r2SCAN with HSE06 band edges run on alpha-aluminum trifluoride (space group R3̄c, #167), interstitial Mo atom (Moᵢ) (remark: a lower state may be missing) finished: lowest stable charge state = -2 e
DD-RSH-CAM run on zinc blende Ge₀.₅Si₀.₅, Au incorporated on the Ge sublattice (Au_Ge) (remark: a charge may not be stable) finished: lowest stable charge state = -2 e
DD-RSH-CAM run on alpha-trisilicon tetranitride, Se incorporated on the N sublattice (Se_N), Wyckoff 6c, CN = 3 (Si), d_avg = 1.73 Å (remark: a charge may not be stable; the carriers may be the host's own; this method missed its lab check) finished: lowest stable charge state = -4 e
HSE06 run on C-type yttrium(III) oxide, Au incorporated on the Y sublattice (Au_Y), Wyckoff position 24d, coordinated by 6 O at an average distance of 2.28 Å (remark: a further charge may be stable) finished: lowest stable charge state = -2 e